Calculated properties

Within PBEsol + non-self-consistent spin-orbit coupling on rescaled r2SCAN geometries, an isolated [2-1-10] nanowire with a diameter of 0.96 nm, made of osmium [P63/mmc] (14 atoms per repeat, 300 K, current along the wire) (remark: not checked against measurements; functionals differ widely on its moments) is found to have a ballistic conductance (Fermi level shifted by -0.2 eV) of 12.1 G₀, a ballistic conductance (Fermi level shifted by -0.1 eV) of 13.2 G₀, a ballistic conductance (Fermi level shifted by +0.1 eV) of 13.2 G₀ and a ballistic conductance (Fermi level shifted by +0.2 eV) of 13.3 G₀.

An isolated [001] nanowire with a diameter of 0.96 nm, made of copper dialuminide [I4/mcm] (24 atoms per repeat, as Al16Cu8, 300 K, current along the wire) was studied in PBEsol on rescaled r2SCAN geometries (remark: not checked against measurements; partly reconstructed from the ideal cut; very sensitive to the Fermi level), where its ballistic conductance equals 5.28 G₀, its ballistic conductance per cross-sectional area equals 0.567 ×10¹⁵ S/m², its ratio to the bulk's ballistic conductance per area equals 0.496 and its ratio to the bulk's conductivity (at the same constant relaxation time) equals 0.288.

A free-standing 1.24 nm diameter [111] nanowire of Nb [Im-3m] (19 atoms per repeat, 300 K, current along the wire) was studied in PBEsol on rescaled r2SCAN geometries (remark: not checked against measurements; functionals differ widely on its moments), where its ballistic conductance (Fermi level shifted by -0.2 eV) equals 16.9 G₀, its ballistic conductance (Fermi level shifted by -0.1 eV) equals 16.5 G₀, its ballistic conductance (Fermi level shifted by +0.1 eV) equals 15.4 G₀ and its ballistic conductance (Fermi level shifted by +0.2 eV) equals 15.9 G₀.

A free-standing 1.58 nm diameter [111] nanowire of Al [Fm-3m] (85 atoms per repeat, 300 K, current along the wire) was studied in PBEsol on rescaled r2SCAN geometries (remark: not checked against measurements), where its ballistic conductance (Fermi level shifted by -0.2 eV) equals 21.9 G₀, its ballistic conductance (Fermi level shifted by -0.1 eV) equals 22.2 G₀, its ballistic conductance (Fermi level shifted by +0.1 eV) equals 19.2 G₀ and its ballistic conductance (Fermi level shifted by +0.2 eV) equals 19.9 G₀.

Within RPBE on rescaled r2SCAN geometries, an isolated [100] nanowire with a diameter of 0.48 nm, made of AlIr [Pm-3m] (4 atoms per repeat, as Al2Ir2, 300 K, current along the wire) (remark: not checked against measurements) is found to have a ballistic conductance (Fermi level shifted by -0.2 eV) of 1.99 G₀, a ballistic conductance (Fermi level shifted by -0.1 eV) of 2.00 G₀, a ballistic conductance (Fermi level shifted by +0.1 eV) of 2.43 G₀ and a ballistic conductance (Fermi level shifted by +0.2 eV) of 2.48 G₀.

A free-standing 0.43 nm diameter [110] nanowire of ZrN [Fm-3m] (4 atoms per repeat, as Zr2N2, 300 K, current along the wire) was studied in RPBE on rescaled r2SCAN geometries (remark: not checked against measurements; gapped, so only thermal carriers conduct and the value is very unsure), where its ballistic conductance equals 0.0032 G₀, its ballistic conductance per cross-sectional area equals 0.0017 ×10¹⁵ S/m², its ratio to the bulk's ballistic conductance per area equals 0.0015 and its ratio to the bulk's conductivity (at the same constant relaxation time) equals 0.0003.

Within RPBE on rescaled r2SCAN geometries, a free-standing 0.92 nm diameter [111] nanowire of Ir [Fm-3m] (31 atoms per repeat, 300 K, current along the wire) (remark: not checked against measurements; a lower magnetic state may have been missed; functionals differ widely on its moments) is found to have a ballistic conductance of 6.80 G₀, a ballistic conductance per cross-sectional area of 0.779 ×10¹⁵ S/m², a ratio to the bulk's ballistic conductance per area of 0.415, a ratio to the bulk's conductivity (at the same constant relaxation time) of 0.117 and a share of the ballistic conductance in the majority spin channel of 52 %.

An isolated [010] nanowire with a diameter of 0.45 nm, made of titanium monosilicide [Pnma] (4 atoms per repeat, as Ti2Si2, 300 K, current along the wire) was studied in r2SCAN (remark: not checked against measurements; a lower magnetic state may have been missed; magnetic here, unlike the bulk, perhaps spuriously), where its ballistic conductance (Fermi level shifted by -0.2 eV) equals 1.14 G₀, its ballistic conductance (Fermi level shifted by -0.1 eV) equals 1.59 G₀, its ballistic conductance (Fermi level shifted by +0.1 eV) equals 1.99 G₀ and its ballistic conductance (Fermi level shifted by +0.2 eV) equals 1.88 G₀.

Within RPBE on rescaled r2SCAN geometries, a free-standing 0.63 nm diameter [110] nanowire of Rh [Fm-3m] (6 atoms per repeat, 300 K, current along the wire) (remark: not checked against measurements; functionals differ widely on its moments) is found to have a ballistic conductance of 5.68 G₀, a ballistic conductance per cross-sectional area of 1.40 ×10¹⁵ S/m², a ratio to the bulk's ballistic conductance per area of 0.619, a ratio to the bulk's conductivity (at the same constant relaxation time) of 0.331 and a share of the ballistic conductance in the better-conducting spin channel of 50 %.

Within PBEsol on rescaled r2SCAN geometries, an isolated [0001] nanowire with a diameter of 0.45 nm, made of palladium silicide [P-62m] (4 atoms per repeat, as Pd2Si2, 300 K, current along the wire) (remark: not checked against measurements; partly reconstructed from the ideal cut) is found to have a ballistic conductance (Fermi level shifted by -0.2 eV) of 0.516 G₀, a ballistic conductance (Fermi level shifted by -0.1 eV) of 0.0170 G₀, a ballistic conductance (Fermi level shifted by +0.1 eV) of 0.0404 G₀ and a ballistic conductance (Fermi level shifted by +0.2 eV) of 1.17 G₀.

Within r2SCAN, an isolated [100] nanowire with a diameter of 1.06 nm, made of tungsten disilicide [I4/mmm] (21 atoms per repeat, as W7Si14, 300 K, current along the wire) (remark: not checked against measurements; magnetic here, unlike the bulk, perhaps spuriously; functionals differ widely on its moments; its moments gain little, and may vanish with more k-points) is found to have a ballistic conductance (Fermi level shifted by -0.2 eV) of 6.60 G₀, a ballistic conductance (Fermi level shifted by -0.1 eV) of 4.22 G₀, a ballistic conductance (Fermi level shifted by +0.1 eV) of 5.21 G₀ and a ballistic conductance (Fermi level shifted by +0.2 eV) of 6.65 G₀.

An isolated [110] nanowire with a diameter of 0.47 nm, made of titanium aluminide [P4/mmm] (indices of the four-atom cell, 3 atoms per repeat, as Al2Ti, 300 K, current along the wire) was studied in PBEsol on rescaled r2SCAN geometries (remark: not checked against measurements; the relaxation wasn't fully converged), where its ballistic conductance (Fermi level shifted by -0.2 eV) equals 2.88 G₀, its ballistic conductance (Fermi level shifted by -0.1 eV) equals 2.89 G₀, its ballistic conductance (Fermi level shifted by +0.1 eV) equals 3.53 G₀ and its ballistic conductance (Fermi level shifted by +0.2 eV) equals 3.11 G₀.

Within PBEsol + non-self-consistent spin-orbit coupling on rescaled r2SCAN geometries, an isolated [100] nanowire with a diameter of 0.87 nm, made of gold [Fm-3m] (14 atoms per repeat, 300 K, current along the wire) (remark: not checked against measurements; partly reconstructed from the ideal cut) is found to have a ballistic conductance (Fermi level shifted by -0.2 eV) of 5.31 G₀, a ballistic conductance (Fermi level shifted by -0.1 eV) of 7.02 G₀, a ballistic conductance (Fermi level shifted by +0.1 eV) of 6.36 G₀ and a ballistic conductance (Fermi level shifted by +0.2 eV) of 3.34 G₀.

A free-standing 1.47 nm diameter [100] nanowire of RuAl [Pm-3m] (38 atoms per repeat, as Al19Ru19, 300 K, current along the wire) was studied in PBEsol on rescaled r2SCAN geometries (remark: not checked against measurements; functionals differ widely on its moments; the k-mesh may miscount a channel), where its ballistic conductance equals 22.2 G₀, its ballistic conductance per cross-sectional area equals 1.02 ×10¹⁵ S/m², its ratio to the bulk's ballistic conductance per area equals 0.799 and its ratio to the bulk's conductivity (at the same constant relaxation time) equals 0.469.

Within PBEsol + non-self-consistent spin-orbit coupling on rescaled r2SCAN geometries, an isolated [100] nanowire with a diameter of 1.58 nm, made of AlPt [P213] (66 atoms per repeat, as Al33Pt33, 300 K, current along the wire) (remark: not checked against measurements; the k-mesh may miscount a channel) is found to have a ballistic conductance (Fermi level shifted by -0.2 eV) of 4.27 G₀, a ballistic conductance (Fermi level shifted by -0.1 eV) of 4.05 G₀, a ballistic conductance (Fermi level shifted by +0.1 eV) of 3.36 G₀ and a ballistic conductance (Fermi level shifted by +0.2 eV) of 4.42 G₀.

Within r2SCAN on rescaled PBEsol geometries, an isolated [100] nanowire with a diameter of 0.59 nm, made of cobalt [Fm-3m] (9 atoms per repeat, 300 K, current along the wire) (remark: not checked against measurements; another spin state competes) is found to have a ballistic conductance (Fermi level shifted by -0.2 eV) of 4.80 G₀, a ballistic conductance (Fermi level shifted by -0.1 eV) of 4.84 G₀, a ballistic conductance (Fermi level shifted by +0.1 eV) of 4.78 G₀ and a ballistic conductance (Fermi level shifted by +0.2 eV) of 5.41 G₀.